## Sr5Pb3 (I4/mmm)
GGA-PBEsol results
remark: doubtful: the cell and its end members may not have kept one structure
energy of mixing from Sr and Pb in the Fm-3m structure: -370.3 meV/atom

## SrPb3 (Pm-3m)
r²SCAN results
energy of mixing from Sr and Pb in the Fm-3m structure: -437.1 meV/atom